First-principles data

crystal & system & method & remark & equilibrium defect charge state across the full band gap of Si$_{0.75}$Ge$_{0.25}$ [e] \\
\hline
a Si dangling bond (backed by two Ge and one O) with B in place of the Si near the interface of HfO2/SiO2 on Si0.75Ge0.25(001) strained to Si & 0.4 Å into the Si0.75Ge0.25 from interface 4, the lower (001) face of Si0.75Ge0.25 against SiO2 & DFT (r2SCAN) & one site in one model; shallow levels aren't counted & 0.00 \\
Si dangling bond (backed by three O) with added OH near the interface of SiO2 on Si0.75Ge0.25(110) strained to Si & distance from interface 2 into the amorphous SiO$_2$: 4.3 Å & DFT (r2SCAN) & one site in one model; shallow levels aren't counted; a lower structure may be missing & 0.00 \\